First-principles data

[PET-OMat-S (machine-learned potential)] Fe₈Ag in No. 139: E_form = 0.2 eV/atom
[OFR2] ZrRhGa in No. 62: E_form = -0.8 eV/atom